Computed values

Calculations on BaVAs2O8 in C2/m with r2SCAN yield a shortest interatomic distance d_min of 1.659 angstrom.